Calculated properties

r2SCAN run on ZrSm₂PbO₇ in Imma, No. 74 (remark: 4f moments left out) finished: total magnetic moment per atom = 0.00 μB/atom
r2SCAN+U run on Na2CaLa2V3O13 in P21/m, (010) surface, on: anion finished: anion-site hydrogen adsorption energy ΔE_ads = -2.44 eV